Computed values

[r2SCAN+rVV10] Cu6TaVTe8 in P-4m2, no. 115: hydrostatic pressure coefficient of the energy gap = -10.1 meV/GPa, theoretical dE_g/d ln V = 0.38 eV, bulk modulus (K) = 37.7 GPa
[r²SCAN] copper(I) hexafluoroantimonate in P-31c, no. 163: absorption cross section per particle volume (C_abs/V) for a small sphere immersed in water, 400 to 700 nm = 12 μm²/μm³, absorption cross section per particle volume (C_abs/V) for a small sphere immersed in water, 700 to 1350 nm = 16 μm²/μm³
[r2SCAN shifted to the HSE06 gap] RbCoIrS3 in P21/m, no. 11: long-wavelength refractive index = 2.66, clamped-ion dielectric permittivity ε(∞) = 7.05, refractive index at 589 nm = 3.10, optical anisotropy Δn in the long-wavelength limit = 0.610, refractive-index anisotropy at 589 nm = 1.212, threshold energy for direct absorption of 1 per micrometer = 2.16 eV
[r²SCAN] Fe5Ir in Cmmm, no. 65: absorptive part of the interband relative permittivity at 0.5 eV = 91, absorptive part of the interband relative permittivity at 0.75 eV = 60, absorptive part of the interband relative permittivity at 1 eV = 37, absorptive part of the interband relative permittivity at 1.25 eV = 30, absorptive part of the interband relative permittivity at 1.5 eV = 28, absorptive part of the interband relative permittivity at 2 eV = 22